First-principles data

compound	case	functional	remark	result
a-InGaZnO4 at a low density of 4.75 g/cm³	O atom (bonded to 2 In and 1 Ga; to 2 In and 2 Ga without the defect; 2.81 Å from the defect) at an O vacancy (charge +2; the missing O was bonded to 1 In, 1 Ga and 1 Zn; nearest metals In at 2.4 Å, Zn at 2.5 Å, Ga at 3.0 Å, Ga at 3.4 Å and Zn at 3.8 Å)	LAK on r2SCAN geometries	such values missed their lab check; a learned potential made the glass; includes a lasting rearrangement of the glass	¹⁷O quadrupole coupling constant (C_Q) 4.17 MHz
amorphous In-Ga-Zn oxide (In:Ga:Zn = 1:4:1)	O atom (bonded to 1 In and 2 Ga; 2.88 Å from the defect) at an O vacancy holding one H (charge +1; as H on metal; the missing O was bonded to 1 In and 2 Ga; nearest metals Ga at 1.9 Å, In at 2.5 Å, Ga at 2.9 Å, Ga at 2.9 Å and Ga at 3.3 Å)	DFT (r2SCAN)	such values missed their lab check; a learned potential made the glass	¹⁷O quadrupole coupling constant (C_Q) 5.16 MHz; EFG asymmetry parameter η 0.30
Ga2O3 (amorphous)	O atom (bonded to 3 Ga; 3.63 Å from the defect) at interstitial H (charge -1; as a hydroxyl; nearest metals Ga at 2.2 Å, Ga at 2.7 Å, Ga at 3.0 Å, Ga at 3.2 Å and Ga at 3.3 Å)	LAK on r2SCAN geometries	such values missed their lab check; a learned potential made the glass; metals trap two of the electrons, and in HSE06 such forms are almost never as stable as charge +1; includes a lasting rearrangement of the glass	¹⁷O quadrupole coupling constant (C_Q) 2.99 MHz
amorphous oxide with a metal composition of In:Ga:Zn = 3:1:2	O atom (bonded to 1 In, 1 Ga and 2 Zn at 1.85 to 2.54 Å), quenched, defect-free, sample ID 7	LAK on r2SCAN geometries	such values missed their lab check; a learned potential made the glass	¹⁷O quadrupole coupling constant (C_Q) 3.41 MHz
amorphous In-Ga-Zn oxide (In:Ga:Zn = 4:1:1)	O atom (bonded to 1 In, 2 Ga and 1 Zn at 1.90 to 2.33 Å), defect-free, quenched sample 2	HSE06 on r2SCAN geometries	such values missed their lab check; a learned potential made the glass	¹⁷O quadrupole coupling constant (C_Q) 3.78 MHz
amorphous oxide with a metal composition of In:Ga:Zn = 1:1:4	O atom (bonded to 1 Ga and 3 Zn; 3.81 Å from the defect) at an O vacancy holding one H (charge -1; as H on metal; the missing O was bonded to 4 Zn; nearest metals Zn at 1.9 Å, Zn at 2.1 Å, Zn at 2.1 Å, Zn at 2.8 Å and Zn at 3.0 Å)	LAK on r2SCAN geometries	such values missed their lab check; a learned potential made the glass; it may ionize in a larger cell; metals trap two of the electrons, and in HSE06 such forms are almost never as stable as charge +1	¹⁷O quadrupole coupling constant (C_Q) -1.41 MHz
amorphous oxide with a metal composition of In:Ga:Zn = 2:1:1	O atom (bonded to 1 Ga and 2 Zn; 2.59 Å from the defect) at interstitial H (charge -1; as a hydroxyl; nearest metals Zn at 2.1 Å, Zn at 2.3 Å, Ga at 2.3 Å, In at 2.7 Å and In at 3.0 Å)	LAK on r2SCAN geometries	such values missed their lab check; a learned potential made the glass; it may ionize in a larger cell; metals trap two of the electrons, and in HSE06 such forms are almost never as stable as charge +1; the sign means little, as η is near 1	¹⁷O quadrupole coupling constant (C_Q) -4.46 MHz
a-InZnO (In:Zn = 5:1)	O atom (bonded to 3 In and 1 Zn at 2.05 to 2.19 Å), quenched, defect-free, sample ID 2	LAK on r2SCAN geometries	such values missed their lab check; a learned potential made the glass	¹⁷O quadrupole coupling constant (C_Q) -1.67 MHz
amorphous oxide with a metal composition of In:Ga:Zn = 1:1:2	O atom (bonded to 1 In and 3 Zn; 2.63 Å from the defect) at an O vacancy holding one H (charge +1; as H on metal; the missing O was bonded to 1 In and 2 Zn; nearest metals Zn at 1.8 Å, In at 2.0 Å, Zn at 2.8 Å, Zn at 2.9 Å and Zn at 3.0 Å)	LAK on r2SCAN geometries	such values missed their lab check; a learned potential made the glass; the sign means little, as η is near 1	¹⁷O quadrupole coupling constant (C_Q) 1.63 MHz
amorphous In-Ga-Zn oxide (In:Ga:Zn = 3:2:1)	O atom (bonded to 3 In and 1 Zn; 3.87 Å from the defect) at interstitial H (charge +1; as a hydroxyl; nearest metals In at 2.6 Å, Ga at 2.6 Å, In at 2.8 Å, In at 3.1 Å and In at 3.1 Å)	LAK on r2SCAN geometries	such values missed their lab check; a learned potential made the glass; includes a lasting rearrangement of the glass	¹⁷O quadrupole coupling constant (C_Q) 1.83 MHz
In2O3 (amorphous)	O atom (bonded to 4 In; 3.09 Å from the defect) at an O vacancy holding one H (charge -1; as H on metal; the missing O was bonded to 3 In; nearest metals In at 1.8 Å, In at 1.9 Å, In at 2.2 Å, In at 3.5 Å and In at 3.5 Å)	DFT (r2SCAN)	such values missed their lab check; a learned potential made the glass; it may ionize in a larger cell; metals trap two of the electrons, and in HSE06 such forms are almost never as stable as charge +1	¹⁷O quadrupole coupling constant (C_Q) -2.13 MHz; EFG asymmetry parameter η 0.32
a-InGaO (In:Ga = 1:5)	O atom (bonded to 3 Ga at 1.84 to 2.10 Å), quenched, defect-free, sample ID 2	LAK on r2SCAN geometries	such values missed their lab check; a learned potential made the glass	¹⁷O quadrupole coupling constant (C_Q) 3.91 MHz